First-principles data

We ran rVV10 on ordered Hf0.5Ti0.5SeTe [P3m1, no. 156] and found that its density of states within about 0.2 eV of the Fermi level is 0.358 states/eV per atom, its shear modulus (Hill average) is 19.04 GPa, its Young's modulus (Hill average) is 47.65 GPa, its elastic constant C11 is 84.60 GPa, its elastic constant C12 is 20.66 GPa and its elastic constant C13 is 14.19 GPa.
We ran DFT-PBEsol on SrMnCoP2 [I-4m2] (remark: without LO-TO splitting) and found that its highest zone-center phonon is 434 cm-1.
When Sr2CuI6 [C2/m] is calculated with r2SCAN+rVV10, the formation energy is -1.6 eV/atom.
We ran PET-OMat-S (machine-learned potential) on Au3Ag2Sn [R32, no. 155] and found that its shear modulus (Hill average) is 18.89 GPa, its Young's modulus (Hill average) is 53.18 GPa, its elastic constant C11 is 113.9 GPa, its elastic constant C12 is 86.44 GPa, its elastic constant C13 is 82.94 GPa and its elastic constant C33 is 130.8 GPa.
We ran DFT-PBEsol on ordered CdS0.2Te0.2Se0.6 [P1, no. 1] and found that its formation energy is -0.5 eV/atom.
When BaZrN2 [I-42d, no. 122] is calculated with DFT-PBEsol (remark: without LO-TO splitting), the highest zone-center phonon is 774 cm-1.
When titanium tin carbide (Ti2SnC) [R3m, no. 160] is calculated with DFT-PBEsol, the lowest optical phonon at the zone centre (negative if imaginary) is 99.02 cm⁻¹.
We ran rev-vdW-DF2 on Zn6S5Se [R3m, no. 160] (remark: doubtful: it includes the strain energy of another functional's geometry) and found that its formation energy is -0.9 eV/atom.
We ran DFT (LDA) on In2SiO [I-42d, no. 122] and found that its calculated band gap is 0.0 eV.
We ran DFT-r2SCAN on ordered Mg0.8Zn0.2O [C2/m, no. 12] and found that its electron effective mass is 0.35 m_e.
We ran DFT-PBEsol on TaTiGe2Si2 [C2, no. 5] and found that its resistivity at 300 K is 14 μΩ cm.
We ran rMS-RPBEl on ordered Ba0.75Ca0.25 [Fm-3m, no. 225] (at the lattice parameters of Ba3Sr) (remark: doubtful) and found that its mean Fermi velocity is 1.967 10⁵ m/s.